hcp Ag in P63/mmc, +1% biaxial strain in the (0001) plane, other dimensions held / DFT-PBEsol / basal-plane ρλ 8.105 10⁻¹⁶ Ω m² / bulk resistivity × MFP, c direction 8.768 10⁻¹⁶ Ω m² / mean in-plane stress σ∥ (positive = tensile) 2.488 GPa
Ga2La in P6/mmm, hexagonal / DFT-r2SCAN / basal-plane ρλ 16.82 10⁻¹⁶ Ω m² / bulk resistivity × MFP, c direction 24.48 10⁻¹⁶ Ω m²
NbW2C3 in P-6m2, hexagonal / DFT-r2SCAN / basal-plane ρλ 11.01 10⁻¹⁶ Ω m² / bulk resistivity × MFP, c direction 39.79 10⁻¹⁶ Ω m² / ν (Hill average) 0.243 / polycrystalline longitudinal elastic wave velocity vl 7.135 km/s / polycrystalline transverse sound velocity 4.160 km/s / θD from elastic constants 622.1 K
δ-TiH2 in Fm-3m, -3% biaxial strain in the (001) plane / DFT (LDA) / basal-plane ρλ 14.28 10⁻¹⁶ Ω m² / bulk resistivity × MFP, c direction 17.32 10⁻¹⁶ Ω m² / strain energy -1.430 meV per atom / mean in-plane stress σ∥ (positive = tensile) -0.975 GPa